crystal  symmetry  system  functional  result
Mg<sub>8</sub>CrIr<sub>7</sub>F<sub>48</sub>  R-3  -  HSE06  density 4.91 g/cc; ΔE vs. competing phases 4 meV/atom
Ti9C2N4  P-3c1  (11-22) surface  r2SCAN  vacuum work function 3.63 eV
Nb<sub>3</sub>Se<sub>2</sub>  I4/mmm  -  r²SCAN+rVV10  E<sub>exf</sub> (no vdW term) 6.5 meV/Å^2
AgSn2Se3  C2/m  (130) surface  r²SCAN+rVV10  surface energy per unit area 0.44 J/m^2